Computed values

When the recoil ejection of Si from the surface of bare 4H-SiC(11-20) (kick along the outward normal to the Si atom, which has 3 Si-C bonds to the surface and lies 0.23 Å below the highest atom, 1.07 nm² cell at 0 K, one trajectory after a recoil of 14.0 eV) is calculated with r2SCAN molecular dynamics, the kinetic energy of Si along the surface normal at t = 54.75 fs is 1.64 eV, the kinetic energy of Si along the surface normal at t = 69.74 fs is 1.07 eV and the kinetic energy of Si along the surface normal at t = 90.53 fs is 0.80 eV.